First-principles data

compound; symmetry; system; functional; remark; result
STeW; R3m; at 1 GPa; GW (G0W0 from PBEsol); -; calculated smallest direct gap 1.743 eV
SnWO5; I4mm; at 10 GPa; vdW-DF-cx; -; volume 16.7 Å³ per atom
ordered MoSe0.25Te1.75; Pm; (001) biaxial strain, ε = +1.5%; DFT (LDA); -; mean electron effective mass 0.76 electron masses
NbO8V3; P2/m; -; DFT-PBE; -; "density 4.851 g/cm³; mean distance to the nearest neighbour 1.924 Å; lattice constant a 4.658 Å; lattice constant b 2.951 Å; lattice constant c 9.307 Å; β of the conventional cell 90.89 °"
BaMnSb2; I4/mmm; -; vdW-DF-cx; not the ground state; net magnetic moment 1.05 μB per atom
Gd2Fe15Pt2B3; R-3m; -; PBE+U; -; volume 12.8 Å³ per atom
AlCo4Ni2Pt; R-3m; -; DFT-PBEsol; -; "density of states within about 0.2 eV of the Fermi level 1.375 states/eV per atom; spin polarisation near the Fermi level -68.38 %; largest spin moment on one atom 1.408 μB"
3R-MoSSe; -; +2% [11-20] uniaxial strain; rev-vdW-DF2; -; volume 19.6 Å³ per atom
B4HfNi; Pbam; -; DFT-PBE; -; "lattice constant a 5.768 Å; lattice constant b 11.19 Å; lattice constant c 3.268 Å"
Ba3O8SrTi2; Amm2; -; DFT-PBE; doubtful: it includes the strain energy of another functional's geometry; formation energy -2.95 eV per atom
Hf2S8SnTi; Cm; -; PBE+D3(BJ); -; "shortest distance from Ti to its first shell of neighbours 2.384 Å; longest distance from Ti to its first shell of neighbours 2.528 Å"
Mg2O4Zr; Imma; +1% [010] uniaxial strain; DFT-PBEsol; doubtful; hole mass (harmonic mean over directions) 1.706 m_e